Hf$_{2}$NbV$_{5}$S$_{12}$ (P1, no. 1), (001) plane strained biaxially by +2.4% by hybrid DFT (HSE06) -> unit-cell parameter a 7.769 angstrom, unit cell dimension b 7.778 angstrom, length of lattice vector c 7.626 angstrom, theoretical density 4.404 g/cm³, average distance from each atom to its closest neighbor 2.349 angstrom, shortest Nb–X distance (X in the first shell) 2.376 angstrom
zinc blende MgSe by DD-PBE0 -> calculated energy band gap 4.02 eV; vs experiment: band gap = 4.05 eV (zinc blende, 300 K)
pyroxene-type BiGaO$_{3}$ by r2SCAN+D3(BJ)-ATM -> volume per atom 13.8 Å³ per atom
SnGeO$_{4}$ (Pmmm, no. 47), [100] axis strained uniaxially by +3% by DFT (r2SCAN) (remark: without LO-TO splitting) -> highest Γ-point phonon frequency 859 cm-1
Rb2LiAgThO4 (Cm) by DFT (r2SCAN) -> volume per atom 17.7 Å³ per atom
MgHg$_{3}$Te$_{4}$ (P$\bar{4}$3m, no. 215) by DFT (PBEsol) -> κ$_{l}$,avg (300 K) 1.104 W/(m K)
BaTe$_{3}$ (P$\bar{4}$2$_{1}$m, no. 113) by DFT (PBEsol) (remark: doubtful) -> static dielectric constant κ 52.2
Sr$_{2}$AuCoSi$_{2}$ (P$\bar{4}$m2, no. 115) by DFT (r2SCAN) (remark: not the ground state) -> volume per atom 23.7 Å³ per atom
Ge$_{2}$N$_{2}$O (Imm2, no. 44), (001) plane strained biaxially by -0.8% by DFT (r2SCAN) -> strain-induced change in total energy 1.513 meV/atom, mean biaxial stress (tension positive) -1.918 GPa
L21 Co$_{2}$MnGa, [110] axis strained uniaxially by +1.6% by HSE12 (remark: doubtful) -> strain-induced change in total energy 1.466 meV/atom, uniaxial stress σ (positive in tension) 2.461 GPa
ScY$_{2}$AlN$_{4}$ (P2/m, no. 10) by TM -> volume per atom 12.3 Å³ per atom
Al$_{2}$PAs (R$\bar{3}$m, no. 166), under biaxial strain of +2.4% in the (0001) plane, other dimensions fixed by revTPSS -> calculated energy band gap 0.00 eV
HfTaTi$_{2}$N$_{4}$ (Pmm2, no. 25) by r2SCAN+D3(BJ)+SOC -> ΔH$_{f}$ -1.74 eV per atom
BaCa$_{4}$Cd (P4/mmm, no. 123), (001) plane strained biaxially by +3% by AM05 -> frequency of the lowest Γ-point optical mode (negative values denote imaginary frequencies) 44.01 cm-1
SrNiSi (P4/nmm) by hybrid DFT (HSE06) -> volume per atom 23.8 Å³ per atom
In$_{3}$GaS$_{2}$Se$_{4}$ (Cm, no. 8) by HISS -> calculated energy band gap 2.66 eV
Na$_{6}$S$_{2}$Se (I4/mmm, no. 139) by DFT (PBEsol) (remark: without LO-TO splitting) -> highest Γ-point phonon frequency 257 cm-1
Sb$_{4}$SeTe$_{5}$ (C2/m, no. 12) by hybrid DFT (HSE06) -> ΔH$_{f}$ -0.08 eV per atom
BaNiF6 (R-3m), -1% uniaxial strain along [1-100] by DFT (r2SCAN) -> static dielectric constant κ 7.7
V$_{2}$Te (I4/mmm, no. 139) by PET-OMat-S (machine-learned potential) -> C$_{44}$ 30.63 GPa, Poisson's ratio (Voigt–Reuss–Hill average) 0.341, polycrystalline longitudinal elastic wave velocity v$_{l}$ 4.696 km s⁻¹, speed of sound (shear waves, polycrystal) 2.308 km s⁻¹, Debye temperature Θ$_{D}$ from the average sound velocity 304.4 K
Zn$_{5}$S$_{3}$Te$_{2}$ (C2, no. 5), [010] axis strained uniaxially by +3% by PET-OMat-S (machine-learned potential) -> strain-induced change in total energy 3.266 meV/atom, uniaxial stress σ (positive in tension) 1.513 GPa
Mg$_{2}$Zn$_{5}$Se$_{7}$ (R3m, no. 160) by hybrid DFT (HSE06) -> calculated energy band gap 2.59 eV
NbCoNiAl (F$\bar{4}$3m, no. 216), uniaxial strain ∥ [111]: +2%, transverse dimensions constant by optB88-vdW -> calculated energy band gap 0.00 eV
TiMo$_{2}$NbC$_{4}$ (Pmm2, no. 25) by r2SCAN+SOC -> density of states within about 0.2 eV of the Fermi energy 0.413 states/eV per atom